Calculated properties

Compound, Symmetry, Case, Theory, Remark, Result, lab value
ordered CrTeBr0.5I0.5, -, two-dimensional crystal, LDA, -, electronic DOS in a window of about ±0.4 eV centered on the Fermi energy 0.298 states/eV per atom; electron spin polarization in an energy window around E_F 74.45 %; largest single-site spin moment (m_max) 3.443 μB, -
ordered ZnSn0.5Si0.5O3, C2, "Bi-for-Sn substitution, substituted fraction x = 1/4", PBEsol+D3(BJ), -, net spin magnetisation per cell 1 μB; largest single-site spin moment (m_max) 0.205 μB, -
ordered Hf0.5Ti0.5N, P-3m1, -, PET-MAD-S 1.6 (machine-learned potential), -, elastic constant C44 184.1 GPa; Poisson's ratio (Voigt–Reuss–Hill average) 0.254; polycrystalline longitudinal sound velocity 6.580 km/s; isotropic aggregate V_S 3.778 km/s; elastic Debye temperature θ_D 568.8 K, -
ordered W0.625Mo0.375 (10-10) surface, R32, 4.1 Å thick film, HSE, doubtful: it includes the strain energy of another functional's geometry, surface formation energy 3.58 J/m^2, -
ordered Cd0.25Zn0.75O, P21, "F-for-O substitution (site 1 of 4), substituted fraction x = 1/16", r²SCAN, -, lattice parameter along the a axis 5.815 Å; lattice constant b 5.414 Å; cell length c 6.760 Å; mean dopant–neighbour distance over the 4 closest atoms 2.183 Å; atomic volume change ΔΩ/Ω_0 0.071 %, -
HfTa2Pt2S10 (hafnium tantalum platinum sulfide), P-1, "As-for-S substitution (next to 1 Hf and 2 Ta), substituted fraction x = 1/20", rVV10, -, electronic DOS in a window of about ±0.4 eV centered on the Fermi energy 0.317 states/eV per atom, -
ordered Sc0.4In0.4Ga0.2N (100) surface, C2/m, 4.6 Å thick film, HSE12+SOC, doubtful: it includes the strain energy of another functional's geometry, surface formation energy 2.92 J/m^2, -
Rh-Pd-Cu-In compound RhPdCuIn, F-43m, "Ag-for-Rh substitution, substituted fraction x = 1/8", r²SCAN, doubtful, substitution energy 0.77 eV, -
BaCa2Mg, P4/mmm, "Cu substituting for Mg, 1 in 8", PET-MAD-S 1.6 (machine-learned potential), -, substitution energy 0.52 eV, -
Ta-Co compound Ta2Co, I4/mcm, "Na-for-Ta substitution, substituted fraction x = 1/16", OFR2, doubtful: it includes the strain energy of another functional's geometry, substitution energy 3.72 eV, -
chalcopyrite copper gallium disulfide, -, "Nb-for-Cu substitution, substituted fraction x = 1/10", RS-DDH, -, calculated maximum gap around the Fermi energy 1.351 eV; calculated energy gap between occupied and unoccupied states 0.444 eV, "undoped CuGaS2 (chalcopyrite, I-42d): band gap = 2.48 eV (polycrystal, 300 K, direct, photoacoustic spectroscopy)"
RbGeSbBr6, P312, "neutral Rb interstitial, 27-atom cell", MS1, doubtful: the cell's symmetry or starting geometry may have kept it from a lower structure, largest single-site spin moment (m_max) 0.306 μB, -
SrAg2Bi2, P4/nmm, "(100) surface, 9.5 Å film", GGA-PBEsol, -, electronic DOS in a window of about ±0.2 eV centered on the Fermi energy 0.389 states/eV per atom, -
Zr-Pd-In compound Zr6PdIn, Pm-3, -, LDA, -, electronic DOS in a window of about ±0.4 eV centered on the Fermi energy 1.086 states/eV per atom, -
Sn2Cr3Se8 (tin chromium selenide), C2/m, "neutral Se monovacancy (next to 2 Cr and 1 Sn), 26-atom supercell", LDA, -, electronic DOS in a window of about ±0.4 eV centered on the Fermi energy 0.346 states/eV per atom; electron spin polarization in an energy window around E_F 36.79 %; net spin magnetisation per cell 16.77 μB; largest single-site spin moment (m_max) 2.997 μB, -
Zr7C2N5, P-1, "P-for-N substitution (site 1 of 3), substituted fraction x = 1/10", r²SCAN, -, substitution energy 2.82 eV, -